Calculated properties

PbSnTe2 [R-3m]
functional: r2SCAN+rVV10
distance between the nearest tin and tellurium atoms: 3.17 angstrom
distance between the nearest lead and tellurium atoms: 3.24 angstrom